Calculated properties

rev-vdW-DF2 predicts that the reaction CuH* → Cu* + H* on Al/Cu-terminated η2-CuAl(001) (axes b < c < a) (remark: this method missed its lab check) has a transition-state energy relative to the adsorbed reactant of 1.01 eV.